First-principles data

formula, symmetry, system, theory, remark, result
monoclinic HfO₂, "P2₁/c, No. 14", "Y–Mg defect pair (Y_Hf–Mg_Hf), global-minimum configuration found for each charge state", HSE06, not checked against measurements, "V_rel (q = -1, EF = VBM) 6.1 Å^3; defect relaxation volume in charge state -1 at EF = E_CBM 6.0 Å^3; dΔE_f/dε for (001) in-plane biaxial strain (positive in tension), q = -1, εF = 0 at the VBM -164 meV/%; strain derivative of the defect formation energy under uniaxial tension along [100], charge state -1, Fermi level at the VBM -135 meV/%"
amorphous In-Ga-Zn oxide (In:Ga:Zn = 1:1:2), -, "In atom (bonded to 5 O; 2.78 Å from the defect) at interstitial H (charge +1; as a hydroxyl; nearest metals Zn at 2.4 Å, Zn at 2.6 Å, Ga at 2.6 Å, In at 2.8 Å and Ga at 2.8 Å)", r2SCAN, "not checked against measurements; a learned potential made the glass; without the cell's charged background, about 0.2 eV higher per unit of positive charge; with the core hole its sign may differ", In 1s BE shift (initial state only) vs. mean In BE of the defect-free film 0.49 eV; initial-state In 1s core-level binding energy shift relative to the same atom in the defect-free structure 0.57 eV
rutile TiO₂, -, "substitutional Os impurity at the Ti site, charge +1, spin 3/2, about D2h symmetry, nucleus: O with 3 Ti at 1.95 to 1.96 Å, 4.08 Å from the atom with the most spin, mean of 8 alike", PBEsol on HSE06 geometries, -, ¹⁷O isotropic hyperfine coupling constant -0.14 MHz; ¹⁷O dipolar hyperfine coupling T (A∥ = a_iso + 2T) -0.26 MHz; quadrupolar coupling constant χ of oxygen-17 0.97 MHz; N↑ − N↓ in the atom's Voronoi cell 0.004 electrons
zinc-blende SiGe, -, "vacancy–P defect pair (V_Si–P_Si), ordered compound, not a random alloy, M_tot(q = -2) = 1 μB, M_tot(q = -3) = 0 μB", HISS, the same atoms are lower as another defect; such values missed their lab check, "Franck–Condon energy EFC in final charge state -2, from the ground-state geometry of initial charge state -3 0.15 eV; Huang–Rhys factor S for relaxation in charge state -2 from the geometry of charge state -3 10; effective phonon frequency ħΩ for charge state -2 in the -2/-3 configuration coordinate diagram 14 meV; Franck–Condon energy EFC in final charge state -3, from the ground-state geometry of initial charge state -2 0.15 eV; Huang–Rhys factor S for relaxation in charge state -3 from the geometry of charge state -2 11; effective phonon frequency ħΩ for charge state -3 in the -2/-3 configuration coordinate diagram 14 meV"
HfZrO4, Pc, "C on O's site next to La on Zr's site, polar orthorhombic phase, Hf and Zr in alternate (001) planes, charge 0, spin 1/2, on the O site with 1 Hf and 2 Zr at a mean 2.11 Å, about C1 symmetry", HSE06, -, total spin population on the C atoms 0.69 electrons; total spin population on the Hf atoms 0.01 electrons; total spin population on the La atoms 0.02 electrons; total spin population on the O atoms 0.25 electrons; total spin population on the Zr atoms 0.03 electrons
AlRu, "Pm3̄m, No. 221", "vacancy-mediated Mo diffusion, starting from Mo_Ru + V_Ru, lowest-energy pair with Mo moved to the Al site", RPBE on r2SCAN geometries, the same calculation in r2SCAN missed its lab check; an upper bound, extrinsic diffusion activation energy (fixed vacancy concentration) 2.03 eV
BeSe, "F4̄3m, No. 216", "decohesion between adjacent (100) planes, complementary Se- and Be-terminated surfaces, initial interplanar distance 1.29 Å at the cleavage plane", r2SCAN, -, surface broken bond density Db 15.0 per nm²; constrained (uniaxial-strain) modulus M normal to the plane 135 GPa
rutile TiO2 with 4 P for Ti and 1 Ti vacancy in 12 formula units, -, "lowest arrangement found, stress-free, space group C2, the ideal rutile cell's axes a ≤ b", PBEsol, not checked against measurements; the rutile cell is partly reconstructed, "lattice parameter a 4.549 Å; lattice constant b 4.555 Å; lattice parameter c 3.377 Å; volume per f.u. 33.96 Å^3; largest deviation of α, β or γ from 90° 13.9 degrees"